Calculated properties

tetragonal Pb4CGe3 in P-4m2, +3% biaxial strain in (001), no Poisson relaxation by rev-vdW-DF2 (remark: without LO-TO splitting) → top zone-centre optical mode 322 cm^-1
trigonal In3AlAs4 in P3m1, (0001) biaxial strain, ε = +1.5% by PET-OMAD-S (machine-learned potential) (remark: without LO-TO splitting) → top zone-centre optical mode 334 cm^-1
orthorhombic NbMo4Si in Amm2, +2% strain along the [001] axis, no transverse cell relaxation by GGA-PBEsol (remark: without LO-TO splitting) → top zone-centre optical mode 304 cm^-1
orthorhombic ZnLi2SiS4 in Pmn21 by r²SCAN (remark: without LO-TO splitting) → top zone-centre optical mode 541 cm^-1